Crystal & Space group & Case & Method & Result \\
\hline
tetragonal Bi1 In1(1 0 0) surface & P4/nmm & slab thickness = 7.3 Å & PBEsol & electron work function 3.95 eV \\
half-Heusler TaRuSb & - & Ru-site Mn (MnRu), 1 in every 8 substituted & TPSS & total spin moment ms of the cell 1 μB; highest spin moment of any atom 0.963 μB \\